Simulation summary

Calculations on Br adatom on free-standing monolayer 2H-MoS₂ with HSE (remark: such sites, shapes and spins missed their lab check) yield a height of the Br atom above the sheet's outer atomic plane (charge 0) of 2.61 Å, a Bader charge of the Br atom (charge 0) of -0.22 e, a net spin moment (charge -1) of 0.0 μB, a distance from the Br atom to its nearest neighbour, S (charge -1) of 3.18 Å, a height of the Br atom above the sheet's outer atomic plane (charge -1) of 2.63 Å and a Bader charge of the Br atom (charge -1) of -0.66 e.